First-principles data

formula & space group & theory & remark & result \\
\hline
Al2AgSc & P4/mmm, No. 123 & r²SCAN & - & cell volume per atom 17.6 Å³/atom \\
Na3Fr2Br5 & C2/m, No. 12 & r²SCAN+rVV10 & - & mean Fr Bader volume 43.4 Å^3; mean Na Bader volume 10.3 Å^3; mean Br Bader volume 45.7 Å^3 \\
La2IrCuGe4 & Amm2 & r²SCAN & metallic, and in good metals electrons carry most of the heat & ratio of bulk modulus to shear modulus 2.08; P-wave velocity VP 4.42 km s⁻¹; shear sound velocity 2.39 km s⁻¹; average sound velocity 2.67 km s⁻¹; Debye characteristic temperature 291 K; lower limit of lattice thermal conductivity 0.68 W/m·K \\
Al3PtV12 & Pmmm, No. 47 & r²SCAN & - & heat of formation -0.27 eV/atom \\
Mg2LaGeSi & I4mm, No. 107 & r²SCAN & - & bare intraband plasma frequency ħω_p 4.68 eV; minimum Drude plasma frequency over polarization directions 3.28 eV; lowest-energy plasmon 13.61 eV; solar absorptance at zero transmittance 46 %; luminous transmittance T_lum for a 10 nm thin film 24 %; spectral extent of optical hyperbolicity 0.11 eV \\
AlPtNiMn & I-4m2, No. 119 & r²SCAN & - & electronic DOS at the Fermi energy 0.31 per eV per atom \\
IrFrCl6 & R-3m, No. 166 & r²SCAN+rVV10 & - & PDOS(EF) of iridium 5d orbitals per eV per atom of Ir 2.05; PDOS(EF) of chlorine 3p orbitals per eV per atom of Cl 0.35 \\
RuTlKCl6 & C2, No. 5 & r²SCAN+rVV10 & - & DOS effective mass md* of the conduction band 10 m_e; CB effective density of states at 300 K 8.5e+20 cm⁻³; separation between the lowest conduction band and the next one of the same spin 0.00 eV; effective mass of a hole (m*h) 5.6 m_e; effective hole mass for density of states calculations 4.7 m_e; VB effective density of states at 300 K 2.6e+20 cm⁻³ \\